First-principles data

[r²SCAN] Ge1 Ir1 Ti1 (P-62c): absolute value of eQV_zz/h at the germanium nucleus = 19.8 MHz, highest-frequency Ge NQR line = 3.12 MHz
[r²SCAN] Ba1 La2 O4 (Cmcm): absolute value of eQV_zz/h at the lanthanum nucleus = 68.6 MHz, highest-frequency La NQR line = 13.2 MHz